First-principles data

When an O atom (bonded to 2 Si at 1.62 Å with an angle of 132°; 3.2 Å from the defect's centre; 4.8 Å into the amorphous SiO2 from the other interface) at interstitial H (charge -1; 3.8 Å into the amorphous SiO2 from the interface) in a stack of SiO2 on Si(001) (model 2) is calculated with HSE06 (remark: one small model of the interface), the q_O (IAO, ground state) is -0.92 e.